First-principles data

With DFT (PBE), we obtain for the (110) surface of TaNbC2 (P4/mmm) (6.7 Å film) (remark: doubtful: it includes the strain energy of another functional's geometry) a surface energy of 1.48 J/m².
With optB88-vdW, we obtain for ScCd3 (P63/mmc, #194) a density of states within about 0.2 eV of the Fermi level of 0.637 states/eV per atom.
With DFT (PBE), we obtain for the (010) surface of FeCoB2 (Amm2) (5.7 Å film) a mean distance to the nearest neighbour of 1.923 Å, a distance between the film's outermost nuclei of 4.264 Å and a shortest distance between two atoms of 1.769 Å.
Calculations on Cd substituting for Ga (site 1 of 3) in In2Ga3AlAs6 (Pm) (1 in 6) with PET-OMat-S (machine-learned potential) yield a substitution energy of 0.87 eV.
Calculations on the epsilon-dititanium nitride(001) surface (t_film = 7.5 Å) with DFT (r2SCAN) (remark: doubtful: it includes the strain energy of another functional's geometry) yield a surface energy of 2.94 J/m².
Calculations on substitutional Mo on the Zr site in Hf3ZrN4 (Pm-3m, #221) (1 of 4 replaced) with DFT (PBE) yield a density of states within about 0.4 eV of the Fermi level of 0.318 states/eV per atom.
Calculations on CrCo (P4/mmm) with MEAM (force field) (remark: doubtful: it relaxed to a cell whose proportions differ from the given one's by over 8%) yield a volume of 11.3 Å³ per atom.
With MACE-MPA-0 (machine-learned potential), we obtain for iron palladium (FePd) (P63/mmc, #194) a volume of 14.1 Å³ per atom.
Calculations on WSeS (C2/m) with PET-OMAD-S+D3(BJ) (machine-learned potential) yield a volume of 17.8 Å³ per atom.
Calculations on substitutional As on the C site (next to 1 Hf and 3 Si) in HfSiC2 (R3m, #160) (1 of 14 replaced) with r²SCAN+rVV10 yield a largest spin moment on one atom of 0.072 μB.
Calculations on substitutional Cd on the Ga site in GaAl3P3As (Pmm2, #25) (1 of 4 replaced) with DFT (PBE) yield a substitution energy of 1.55 eV.
Calculations on substitutional Y on the Zr site (site 2 of 2) in HfZr3O8 (I-42m, #121) (x_Y = 16.7%) with DFT (LDA) (remark: doubtful: the moment doesn't fit the electron count, so bands are partly filled on this k-mesh) yield a net spin moment of the cell of 0.505 μB and a largest spin moment on one atom of 0.048 μB.
With optB88-vdW, we obtain for a nanosheet of W2S3Se (Cm, #8) (thickness of 3 layers) a cleavage energy of 0.49 J/m².
Calculations on Al6Ga2PAs7 (Cm) with GFN1-xTB (tight binding) yield a longitudinal speed of sound in a polycrystal of 5.099 km/s, a transverse speed of sound in a polycrystal of 2.715 km/s and an elastic Debye temperature of 321.8 K.
Calculations on InGaN2 (R-3m) with DFT (r2SCAN) yield a volume of 11.0 Å³ per atom.
With DFT (PBEsol), we obtain for InGaAl2O6 (R3, #146) a bulk modulus of 211 GPa.
Calculations on a neutral In vacancy in wurtzite InP (P63mc) (36-atom cell, In-rich) with PET-OMat-S+D3(BJ) (machine-learned potential) yield a formation energy of 4.15 eV.
With SevenNet-l3i5 (machine-learned potential), we obtain for Pt2Cu2Te3S (I4/mmm, #139) a formation energy of 0.02 eV per atom.
With DFT (LDA), we obtain for ZrTiN2 (P4/mmm, #123) a density of states within about 0.4 eV of the Fermi level of 0.427 states/eV per atom.
With DFT (PBE), we obtain for SnPS3 (Pc) a computed widest gap near the Fermi level of 2.191 eV and a computed gap between filled and empty levels of 2.191 eV.
With DFT (LDA), we obtain for substitutional Ga on the Si site (site 2 of 2) in VSiC2 (P3m1, #156) (1 of 8 replaced) (remark: doubtful: it includes the strain energy of another functional's geometry) a substitution energy of 1.55 eV.
Calculations on a nanosheet of HfPt3S3Se5 (Pm, #6) (thickness of 2 layers) with hybrid DFT (HSE06) yield a computed band gap of 1.21 eV.
Calculations on the r-TiAl2(001) surface (t_film = 18.1 Å) with DFT (PBEsol) yield a work function of 4.33 eV.
With MACE-MPA-0 (machine-learned potential), we obtain for a neutral interstitial O atom in In4Sb3As (P-43m, #215) (32-site supercell, all Δμ = 0 relative to the elemental phases) (remark: doubtful) a formation energy of -0.98 eV.